At the r2SCAN, averaged at 300 K level, AuAlO$_2$ in R-3m shows a mean hole mass of 0.55 mₑ.
At the r2SCAN+rVV10, averaged at 300 K level, Li$_3$PS$_4$ in I-43m shows a mean hole mass of 1.06 mₑ.
At the r2SCAN, averaged at 300 K level, SnGeO$_3$ in R-3 shows a mean hole mass of 0.57 mₑ.
At the r2SCAN, without spin-orbit coupling, averaged at 300 K level, orthorhombic Ca$_3$AsN shows a mean hole mass of 0.53 mₑ.
At the a calculation of effective masses (r2SCAN on HSE06+D3's structure, without spin-orbit coupling) level, C$_2$H in R-3m shows a mean hole mass of 0.73 mₑ, a density-of-states mass of the electrons of 0.57 mₑ, an electron mass in the lightest direction of 0.16 mₑ, an electron mass in the heaviest direction of 1.11 mₑ, an electrons' distance to the next band at their edge of 4.20 eV and a density-of-states mass of the holes of 3.31 mₑ.
At the r2SCAN+rVV10, averaged at 300 K level, Cs$_2$Sn$_2$O$_3$ in I4/mmm shows a mean hole mass of 0.55 mₑ.
At the r2SCAN+rVV10, averaged at 300 K level, NaTlSb$_2$S$_4$ in C2 shows a mean hole mass of 0.39 mₑ.
At the r2SCAN, averaged at 300 K level, CsGeAs3O6 in R3 shows a mean hole mass of 1.59 mₑ.
At the r2SCAN, averaged at 300 K level, BaPb$_2$O$_3$ in R-3m shows a mean hole mass of 0.44 mₑ.
At the r2SCAN, averaged at 300 K level, CaSnSiO$_5$ in C2/c shows a mean hole mass of 2.96 mₑ.
According to r2SCAN+D4, averaged at 300 K, SbBr$_3$ in P6$_3$/mmc has a mean hole mass of 0.98 mₑ.
According to r2SCAN+rVV10, averaged at 300 K, Ba$_2$TiSnO$_6$ in Fm-3m has a mean hole mass of 1.90 mₑ.